Computed values

Compound  Space group  Method  Result
Sc2Rh4Ir2B  I4/mmm  DFT-r2SCAN  mean Bader basin volume V_Bader of Sc 9.4 Å^3; mean Bader basin volume V_Bader of Rh 16.3 Å^3; mean Bader basin volume V_Bader of Ir 18.8 Å^3; mean Bader basin volume V_Bader of B 5.5 Å^3
Sr3NiFe2O9  P-3m1  r2SCAN+U  mean Bader basin volume V_Bader of Sr 14.9 Å^3; mean Bader basin volume V_Bader of Ni 7.3 Å^3; mean Bader basin volume V_Bader of Fe 6.4 Å^3; mean Bader basin volume V_Bader of O 11.5 Å^3
LaRh₂SnP (lanthanum rhodium tin phosphide)  P4/nmm, tetragonal  DFT-r2SCAN  mean Bader basin volume V_Bader of La 21.3 Å^3; mean Bader basin volume V_Bader of Rh 19.7 Å^3; mean Bader basin volume V_Bader of Sn 21.1 Å^3; mean Bader basin volume V_Bader of P 16.3 Å^3
C₂₂H₁₀F₈  P2₁/c, monoclinic  r2SCAN+rVV10  mean Bader basin volume V_Bader of C 9.5 Å^3; mean Bader basin volume V_Bader of H 6.4 Å^3; mean Bader basin volume V_Bader of F 14.7 Å^3
NH₄HF₂  Pmna, orthorhombic  r2SCAN+rVV10  mean Bader basin volume V_Bader of N 14.9 Å^3; mean Bader basin volume V_Bader of H 2.1 Å^3; mean Bader basin volume V_Bader of F 16.6 Å^3
intermetallic Ti₆VRh₅  Cmmm, orthorhombic  DFT-r2SCAN  mean Bader basin volume V_Bader of Ti 9.9 Å^3; mean Bader basin volume V_Bader of V 14.1 Å^3; mean Bader basin volume V_Bader of Rh 20.4 Å^3
Mg₂CoH₄ (magnesium cobalt hydride)  Cmcm, orthorhombic  DFT-r2SCAN  mean Bader basin volume V_Bader of Mg 5.9 Å^3; mean Bader basin volume V_Bader of Co 16.2 Å^3; mean Bader basin volume V_Bader of H 9.1 Å^3
RhSbP  P21/c  DFT-r2SCAN  mean Bader basin volume V_Bader of Rh 16.6 Å^3; mean Bader basin volume V_Bader of Sb 21.5 Å^3; mean Bader basin volume V_Bader of P 17.3 Å^3